DFT results

| formula | case | functional | remark | result |
|---|---|---|---|---|
| amorphous Ga-Zn-O with Ga:Zn = 1:5 | O atom (bonded to 1 Ga and 3 Zn at 1.84 to 2.14 Å) (the lower in coupling of 2 such), defect-free, quenched sample 3 | LAK on r2SCAN geometries | such values missed their lab check; a learned potential made the glass; the sign means little, as η is near 1 | ¹⁷O C_Q -2.25 MHz |
| Hf0.25Zr0.75O2 in the tetragonal P42/nmc structure with Ga replacing 6.25% of the cations, charge-balanced by vacancies on 1.56% of the O sites | stress-free, one quasi-random Zr23Hf7Ga2O63 cell | HSE | not checked against measurements | mean optical dielectric constant 4.60 |